Calculated properties

| Crystal | Space group | System | Theory | Result |
|---|---|---|---|---|
| ScGaO3 | Pmn21 | - | LDA | theoretical smallest direct gap 2.911 eV |
| PtPd3Ge2Si2 | P4mm | - | PET-OMat-S (machine-learned potential) | atomic volume 15 A^3/atom |
| Rh4NiSi2 | R-3m | - | HSE06 | theoretical band gap 0.0 eV |
| Ag | Fm-3m | +1.5% biaxial strain in the (110) plane | LDA | D(E) averaged from about 0.2 eV below to about 0.2 eV above EF 0.273 states/eV per atom; average Fermi velocity 13.94 10⁵ m/s |